DFT results

| crystal | space group | system | functional | remark | net magnetization [Bohr magnetons per atom] | expt. |
|---|---|---|---|---|---|---|
| Ti2Fe2Rh2SiAl | No. 115 | - | r²SCAN | - | 0.12 | - |
| Sc4CoCu3 | No. 123 | -1.2% biaxial strain in the (001) plane | r²SCAN | doubtful | 0.07 | - |
| VPd3 | Pm-3m | +1% biaxial strain in the (001) plane, other dimensions held | PBEsol+SOC | - | 0.32 | - |
| V2GaO6 | No. 12 | - | PBEsol+SOC | - | 0.11 | - |
| Ti2Si2O7 | C2/m | on the lattice of Sc2Si2O7 | PBEsol+SOC | - | 0.18 | - |
| Sr4CrFeO6 | C2/m | +0.8% uniaxial strain along [001] | PBEsol | - | 0.13 | - |
| HoSCl | No. 59 | at 2 GPa | HSE06+D3(BJ) | - | 1.33 | - |
| Ti2Cr2AlC3 | No. 194 | - | EV93 | - | 0.29 | - |
| Fe2NiB | No. 82 | +3% uniaxial strain along [100] | r²SCAN | - | 1.39 | - |
| BaMoV2O8 | No. 164 | - | PBEsol | - | 0.14 | - |
| C4H16Cl4FeN2 | P21/c | at 1 GPa | LDA+U | - | 0.15 | - |
| B2 CoFe | Pm-3m | +1.6% uniaxial strain along [001], other dimensions held | rVV10 | - | 2.26 | unstrained CoFe (CuZn type, Pm-3m): saturation moment per atom 2.35 μB (0 K, ordered state) |
| Nb3VS6Se2 | No. 156 | - | rVV10 | doubtful: a missing or small moment may come from starting with too little spin, or none | 0.14 | - |
| Fe2RuNi2Cu | No. 5 | spins up-up-down | vdW-DF2 | - | 0.32 | - |
| ScHf2Fe9 | No. 166 | - | PBEsol | - | 1.13 | - |
| FeNi6Ge | No. 123 | +0.8% uniaxial strain along [001] | PBEsol | - | 0.67 | - |
| Ag2Cr3NbS8 | No. 166 | spins up-up-down | r²SCAN-L | - | 0.21 | - |
| NbWCo9Cu | No. 160 | - | MS0 | - | 0.82 | - |
| Cr4ZrSe8 | No. 164 | +2.25% biaxial strain in the (0001) plane, other dimensions held | OFR2 | - | 0.88 | - |
| Fe2CrCSn | No. 123 | - | LAK | - | 1.42 | - |
| KMnC3N3 | No. 225 | - | PBEsol | - | 0.12 | - |
| FePt2Ga | No. 139 | - | OFR2 | - | 0.83 | - |
| Zr2VFe3 | R-3m | spins up-up-down | PBEsol+SOC | - | 0.00 | - |
| CoPdNi4 | No. 12 | +1.5% uniaxial strain along [100] | HSE06 | doubtful: the cells may be in different spin or electronic states, so their differences needn't come from the stated change | 0.93 | - |
| Ba2LaRuO6 | No. 148 | -1.6% uniaxial strain along [1-100] | TASK | - | 0.30 | - |
| Ru6CoNi | No. 200 | - | PBEsol | doubtful | 0.08 | - |
| NaBaVF6 | No. 149 | - | rSCAN | - | 0.22 | - |
| perovskite RbUO3 | - | - | PBEsol+SOC | - | 0.15 | - |
| C4H8CuN2O4 | No. 14 | at 4 GPa | r²SCAN+rVV10 | - | 0.05 | - |
| CuPbF6 | No. 147 | - | HSE06 | doubtful | 0.04 | - |
| ZnNiN | No. 123 | on the lattice of MgNiN | WC | - | 0.00 | - |
| Rb2MoOCl5 | No. 107 | on the lattice of Cs2MoOCl5 | r²SCAN | - | 0.11 | - |